Computed values

Within mBJ, Ag substituting for Ca in BaCa2MgSi2O8 (P-3) (1 in 6) is found to have a M$_{tot}$ per cell of 1 Bohr magnetons and a maximum site-projected spin moment of 0.526 Bohr magnetons.
A neutral H interstitial defect (H$_{\mathrm{i}}$) in SrSbAsO$_{6}$ (P312, #149) (27 atoms per supercell) was studied in mTASK, where its M$_{tot}$ per cell equals 1 Bohr magnetons and its maximum site-projected spin moment equals 0.313 Bohr magnetons.
Within r2SCAN, a neutral Cd vacancy (site 3 of 3) in Cd5S3Se2 (C2) (30-atom cell) (remark: doubtful: the moment doesn't fit the electron count, so bands are partly filled on this k-mesh) is found to have a M$_{tot}$ per cell of 1.763 Bohr magnetons and a maximum site-projected spin moment of 0.336 Bohr magnetons.
Within HISS, Pb substituting for Ti in K2TiFeO6 (P4mm) (1 in 4) is found to have a M$_{tot}$ per cell of 10 Bohr magnetons and a maximum site-projected spin moment of 2.920 Bohr magnetons.
A Si substitutional on Ga (SiGa) (site 3 of 8) in Ga$_{8}$Se$_{5}$S$_{3}$ (P3m1, #156) (12.5% Si doping) was studied in PBEsol+D3(BJ) (remark: doubtful), where its M$_{tot}$ per cell equals 0.038 Bohr magnetons and its maximum site-projected spin moment equals 0.004 Bohr magnetons.
H substituting for O (site 4 of 6) in P2WO8 (P-1) (1 in 32) was studied in r2SCAN, where its M$_{tot}$ per cell equals 1 Bohr magnetons.
Within r2SCAN+D3(BJ), a Sb substitutional on Se (SbSe) in CdHg$_{2}$S$_{2}$Se (C2, #5) (1 in every 4 substituted) is found to have a M$_{tot}$ per cell of 1 Bohr magnetons and a maximum site-projected spin moment of 0.309 Bohr magnetons.
H substituting for O (next to 1 Ni) in Ba3NiO4 (R-3c) (1 in 16) was studied in PBEsol, where its M$_{tot}$ per cell equals 7 Bohr magnetons and its maximum site-projected spin moment equals 1.229 Bohr magnetons.
A Cd substitutional on Co (CdCo) (12-fold site) in antiperovskite tetracobalt nitride (1 in every 32 substituted) was studied in MVS (remark: doubtful), where its M$_{tot}$ per cell equals 53.11 Bohr magnetons.
Within AM05, neutral interstitial I (I$_{\mathrm{i}}$) in CsLiI$_{2}$ (P4/nmm, #129) (64 atoms per supercell) is found to have a M$_{tot}$ per cell of 1 Bohr magnetons and a maximum site-projected spin moment of 0.409 Bohr magnetons.
Si substituting for As (site 1 of 3) in Ga5PAs3Sb (R3m) (1 in 12) was studied in PBEsol+D3(BJ) (remark: doubtful), where its M$_{tot}$ per cell equals 0.380 Bohr magnetons and its maximum site-projected spin moment equals 0.028 Bohr magnetons.
Within r2SCAN+D3(BJ)-ATM, a neutral Bi vacancy in BiAlF6 (R-3) (32-atom cell) is found to have a M$_{tot}$ per cell of 3 Bohr magnetons and a maximum site-projected spin moment of 0.143 Bohr magnetons.
Within HSE06, an Y substitutional on Ca (YCa) in Ca$_{2}$LaAgF$_{8}$ (I4/mmm, #139) (1 in every 4 substituted) (remark: doubtful) is found to have a M$_{tot}$ per cell of 0.000 Bohr magnetons and a maximum site-projected spin moment of 0.000 Bohr magnetons.
Within PBEsol, a neutral I vacancy in AgGa2S3I (P1) (35-atom cell) is found to have a M$_{tot}$ per cell of 1 Bohr magnetons and a maximum site-projected spin moment of 0.158 Bohr magnetons.
Neutral interstitial Ca (Ca$_{\mathrm{i}}$) in calcium iodide (R$\bar{3}$m, #166) (36 atoms per supercell) was studied in r2SCAN+D3(BJ) (remark: doubtful), where its M$_{tot}$ per cell equals 0.171 Bohr magnetons and its maximum site-projected spin moment equals 0.025 Bohr magnetons.
Within vdW-DF-cx, Co substituting for Cu in Sr2Cu2HfSe5 (C2/m) (16.7% Co) is found to have a M$_{tot}$ per cell of 2 Bohr magnetons and a maximum site-projected spin moment of 1.820 Bohr magnetons.
A Re substitutional on Zn (ReZn) in ilmenite-type zinc metatitanate (R$\bar{3}$, #148) (1 in every 8 substituted) was studied in optB88-vdW, where its M$_{tot}$ per cell equals 0.998 Bohr magnetons and its maximum site-projected spin moment equals 1.048 Bohr magnetons.
Within SCAN, a neutral Fe-on-Pt antisite (FePt) in Zr$_{2}$FePtSb$_{2}$ (I$\bar{4}$2d, #122) (24 atoms per supercell) (remark: doubtful) is found to have a M$_{tot}$ per cell of 2 Bohr magnetons.
Within r2SCAN, a neutral Ba monovacancy (VBa) in Ba$_{2}$ScBiO$_{6}$ (R$\bar{3}$, #148) (30 atoms per supercell) (remark: doubtful) is found to have a M$_{tot}$ per cell of 1.997 Bohr magnetons.
Within PBEsol, a Mo substitutional on Ge (MoGe) in alpha-quartz germanium dioxide (P3$_{1}$21, #152) (1 in every 9 substituted) is found to have a M$_{tot}$ per cell of 1.926 Bohr magnetons.
A Li substitutional on Si (LiSi) in C40 chromium disilicide (1 in every 18 substituted) was studied in r2SCAN+rVV10, where its M$_{tot}$ per cell equals 2.998 Bohr magnetons and its maximum site-projected spin moment equals 0.704 Bohr magnetons.
A Pd substitutional on Sc (PdSc) in thortveitite-type scandium disilicate (25% Pd doping) was studied in optB88-vdW, where its M$_{tot}$ per cell equals 1 Bohr magnetons and its maximum site-projected spin moment equals 0.588 Bohr magnetons.
A Si substitutional on B (SiB) (site 2 of 2) in Ba$_{5}$B$_{4}$O$_{10}$F$_{2}$ (C2/c, #15) (1 in every 8 substituted) was studied in LDA, where its M$_{tot}$ per cell equals 1 Bohr magnetons and its maximum site-projected spin moment equals 0.172 Bohr magnetons.
Within r2SCAN, a Pb substitutional on Tl (PbTl) (6-fold site) in thallium molybdate (C2, #5) (1 in every 8 substituted) is found to have a M$_{tot}$ per cell of 1 Bohr magnetons and a maximum site-projected spin moment of 0.143 Bohr magnetons.
Within LDA, V substituting for Cd (site 4 of 4) in Cd4HgSeTe4 (Cm) (1 in 12) (remark: doubtful: the moment doesn't fit the electron count, so bands are partly filled on this k-mesh) is found to have a M$_{tot}$ per cell of 2.778 Bohr magnetons and a maximum site-projected spin moment of 2.946 Bohr magnetons.
A Te substitutional on Ti (TeTi) in ilmenite-type nickel titanate (1 in every 8 substituted) was studied in PBEsol+U (remark: not the ground state), where its M$_{tot}$ per cell equals 16 Bohr magnetons and its maximum site-projected spin moment equals 1.752 Bohr magnetons.
Within DD-RSH-CAM, a Hg substitutional on Ga (HgGa) in GaAlB$_{2}$As$_{4}$ (Amm2, #38) (1 in every 4 substituted) (remark: doubtful) is found to have a M$_{tot}$ per cell of 0.000 Bohr magnetons and a maximum site-projected spin moment of 0.000 Bohr magnetons.
A neutral W monovacancy (VW) (4-fold site) in potassium neodymium tungstate (C2/m, #12) (24 atoms per supercell) was studied in PBEsol, where its M$_{tot}$ per cell equals 6 Bohr magnetons and its maximum site-projected spin moment equals 2.908 Bohr magnetons.
Within PBEsol, Mn substituting for Ir in IrCoPt (I4mm) (1 in 18) (remark: doubtful) is found to have a M$_{tot}$ per cell of 1.966 Bohr magnetons.
A Bi substitutional on Cd (BiCd) (site 1 of 2) in MgCd$_{3}$Te$_{4}$ (Amm2, #38) (16.7% Bi doping) was studied in PBEsol (remark: doubtful: the moment doesn't fit the electron count, so bands are partly filled on this k-mesh), where its M$_{tot}$ per cell equals 0.562 Bohr magnetons and its maximum site-projected spin moment equals 0.183 Bohr magnetons.
A neutral P monovacancy (VP) (site 1 of 4) in In$_{7}$GaP$_{4}$As$_{4}$ (R3m, #160) (48 atoms per supercell) was studied in TM (remark: doubtful: the moment doesn't fit the electron count, so bands are partly filled on this k-mesh), where its M$_{tot}$ per cell equals 0.889 Bohr magnetons and its maximum site-projected spin moment equals 0.093 Bohr magnetons.
Within r2SCAN+rVV10, a neutral O monovacancy (VO) in CrCdO$_{6}$I (P312, #149) (27 atoms per supercell) (remark: not the ground state) is found to have a M$_{tot}$ per cell of 9 Bohr magnetons and a maximum site-projected spin moment of 2.460 Bohr magnetons.